Calculated properties

In4GaP4Sb in Imm2, at 4.5 GPa by HSE06 (remark: without LO-TO splitting) => top zone-centre optical mode 360 cm-1
Mg2HgZn2Te5 in R3m, at 1 GPa by HSE06 (remark: without LO-TO splitting) => top zone-centre optical mode 292 cm-1